Computed values

According to r2SCAN+rVV10, Cs2CaTe2 in Ibam has a volume of 49.1 Å³/atom.